Calculated properties

At the hybrid DFT (HSE06) level, K2NaAs (Cmcm, orthorhombic) shows a volume of 34.3 Å³ per atom.

According to DFT (r2SCAN), TiNb2O7 (P-1, triclinic) has a volume of 13.3 Å³ per atom.